With PBEsol on HSE06 geometries, we obtain for an N dangling bond (backed by two Al and one Ga) (charge -1; 1.1 Å into the Al0.25Ga0.75N from the interface at the N face (000-1) of Al0.25Ga0.75N; nearest its centre are N at 0.0 Å, Al at 1.8 Å and Al at 1.8 Å) in a stack of SiO2/Al0.25Ga0.75N (polar faces) (remark: atoms' shifts narrowly missed their lab check; one small model of the interface) an initial-state N 1s binding-energy shift caused by the defect (one atom 3.1 Å from the defect's centre) of -0.48 eV, an initial-state O 1s binding-energy shift caused by the defect (one atom 3.1 Å from the defect's centre) of -0.77 eV, an initial-state N 1s binding-energy shift caused by the defect (mean over 3 atoms 3.2 Å from the defect's centre) of -0.46 eV, an initial-state O 1s binding-energy shift caused by the defect (one atom 3.2 Å from the defect's centre) of -0.62 eV, an initial-state N 1s binding-energy shift caused by the defect (mean over 2 atoms 3.3 Å from the defect's centre) of -0.48 eV and an initial-state Si 2p binding-energy shift caused by the defect (one atom 3.5 Å from the defect's centre) of -0.55 eV.
Calculations on an O vacancy (1.9 Å into the amorphous ZrO2 from the electrode's outer plane; nearest its centre are Ti at 2.2 Å, O at 2.4 Å and Zr at 2.4 Å) in a stack of amorphous ZrO2 between TiN(001) electrodes with 5.2 more O per nm² with PBEsol on r2SCAN geometries (remark: atoms' shifts narrowly missed their lab check; one small model of the interface; a lower structure may be missing) yield an initial-state N 1s binding-energy shift caused by the defect (one atom 2.8 Å from the defect's centre) of 0.22 eV, an initial-state O 1s binding-energy shift caused by the defect (one atom 2.8 Å from the defect's centre) of 0.14 eV, an initial-state N 1s binding-energy shift caused by the defect (one atom 2.9 Å from the defect's centre) of 0.15 eV, an initial-state N 1s binding-energy shift caused by the defect (mean over 2 atoms 3.0 Å from the defect's centre) of 0.15 eV, an initial-state O 1s binding-energy shift caused by the defect (one atom 3.0 Å from the defect's centre) of 0.08 eV and an initial-state O 1s binding-energy shift caused by the defect (one atom 3.2 Å from the defect's centre) of 0.13 eV.
Calculations on interstitial H (charge +1; 0.4 Å into the Si from the interface; nearest its centre are H at 0.0 Å, N at 1.0 Å and Si at 2.3 Å) in a stack of Si(001)–Si3N4 interface with PBEsol on HSE06 geometries (remark: atoms' shifts narrowly missed their lab check; one small model of the interface) yield an initial-state N 1s binding-energy shift caused by the defect (one atom 1.0 Å from the defect's centre) of 2.02 eV, an initial-state Si 2p binding-energy shift caused by the defect (one atom 2.3 Å from the defect's centre) of 0.71 eV, an initial-state Si 2p binding-energy shift caused by the defect (mean over 2 atoms 2.4 Å from the defect's centre) of 0.65 eV, an initial-state N 1s binding-energy shift caused by the defect (one atom 2.6 Å from the defect's centre) of 0.51 eV, an initial-state N 1s binding-energy shift caused by the defect (one atom 2.8 Å from the defect's centre) of 0.50 eV and an initial-state Si 2p binding-energy shift caused by the defect (one atom 2.9 Å from the defect's centre, the lower in value of 2 sorts there) of 0.30 eV.
Calculations on an N dangling bond (backed by two Si and one Ga) (charge -1; 1.3 Å into the amorphous Si3N4 from the interface at the metal face (0001) of Al0.25Ga0.75N; nearest its centre are N at 0.0 Å, Si at 1.7 Å and Si at 1.8 Å) in a stack of Si3N4/Al0.25Ga0.75N (polar faces) with PBEsol on HSE06 geometries (remark: atoms' shifts narrowly missed their lab check; one small model of the interface) yield an initial-state N 1s binding-energy shift caused by the defect (one atom 0.0 Å from the defect's centre) of -1.72 eV, an initial-state Si 2p binding-energy shift caused by the defect (one atom 1.7 Å from the defect's centre) of -0.73 eV, an initial-state Si 2p binding-energy shift caused by the defect (one atom 1.8 Å from the defect's centre) of -0.86 eV, an initial-state Ga 2p binding-energy shift caused by the defect (one atom 2.0 Å from the defect's centre) of -0.74 eV, an initial-state N 1s binding-energy shift caused by the defect (one atom 2.6 Å from the defect's centre) of -0.60 eV and an initial-state N 1s binding-energy shift caused by the defect (mean over 2 atoms 2.9 Å from the defect's centre, the lower in value of 2 sorts there) of -0.54 eV.
With PBEsol on HSE06 geometries, we obtain for an N dangling bond (backed by three Al) (charge +1; spin moment 2 μB; 1.3 Å into the Al0.25Ga0.75N from the interface at the N face (000-1) of Al0.25Ga0.75N; nearest its centre are N at 0.0 Å, Al at 1.9 Å and Al at 1.9 Å) in a stack of Al2O3/Al0.25Ga0.75N(0001) interface (remark: atoms' shifts narrowly missed their lab check; one small model of the interface; the glass has partly ordered) an initial-state N 1s binding-energy shift caused by the defect (one atom 0.0 Å from the defect's centre) of 0.62 eV, an initial-state Al 2p binding-energy shift caused by the defect (mean over 2 atoms 1.9 Å from the defect's centre, the lower in value of 2 sorts there) of 0.12 eV, an initial-state Al 2p binding-energy shift caused by the defect (one atom 1.9 Å from the defect's centre, the higher in value of 2 sorts there) of 0.18 eV, an initial-state Al 2p binding-energy shift caused by the defect (one atom 2.8 Å from the defect's centre) of 0.27 eV, an initial-state N 1s binding-energy shift caused by the defect (mean over 3 atoms 2.9 Å from the defect's centre) of 0.32 eV and an initial-state N 1s binding-energy shift caused by the defect (mean over 2 atoms 3.1 Å from the defect's centre) of 0.21 eV.